Ga4AsPSb2 (C2/m), 1 + 1 superlattice; PBEsol; average distance between P and its 6 nearest neighbours 2.545 angstrom; average distance between As and its 6 nearest neighbours 2.620 angstrom